First-principles data

compound; system; method; remark; result
(101)-oriented alpha-cristobalite SiO2 with a silanol number of 4.9 OH/nm2 (all single silanols); reaction OH* + EtOH → OEt* + H2O (surface group's replacement), periodic cell with a 1.63 nm² cross section; HSE06-D3(BJ)//r2SCAN+rVV10 with a CCSD(T) cluster correction; not checked against measurements; "E_a (from the adsorbed state) 1.61 eV; saddle-point energy relative to the reactant asymptote 0.77 eV; activation barrier for the reverse reaction, starting from the adsorbed products 1.61 eV"
(0001)-oriented β-Si3N4 covered by NH2 and NH species at respective areal densities of 6.0 and 6.0 per nm²; "etch step (*N)Si(OH)3 + H2O(g) → *NH + Si(OH)4(g) (H2O breaking the last Si-N back bond, with a neighbouring group of the surface as the proton's relay; once the site has reacted with 2 H2O), periodic slab with a lateral area of 1.50 nm²"; HSE06-D3(BJ)//r2SCAN+rVV10 with a ωB97M-V cluster correction; "r2SCAN+rVV10 missed its lab check on barriers; a lower path may exist"; "energy barrier from the adsorbed reactants to the transition state 1.93 eV; saddle-point energy relative to the separated-reactant asymptote 1.38 eV; E_a,rev (from adsorbed products) 2.54 eV"
2×1-reconstructed Si(001) with rebonded SB steps, otherwise H-terminated; "reaction C2H4(g) → C2H4* (addition to dangling bonds; one C atom bonds to each site) at the two atoms of the upper terrace's last dimer (bare Si and bare Si), 4.73 nm² slab cell"; RPBE//r2SCAN+rVV10; r2SCAN+rVV10 missed its lab check on barriers; "activation barrier from the adsorbed state 0.00 eV; ΔE_TS with reactants at infinite separation as reference -0.04 eV; barrier for the reverse reaction 1.72 eV"
Ge(111) with every top Ge atom bearing a single H; "etch step (*Ge)GeF3 + F(g) → *Ge• + GeF4(g) (F• breaking the last Ge-Ge back bond; once the site has reacted with 2 HF), lateral cell area of 1.25 nm²"; r2SCAN+rVV10; "this method missed its lab check on barriers; no saddle was found; semilocal DFT tends to lower or remove radicals' barriers"; E_a from the initial state of the path 0.00 eV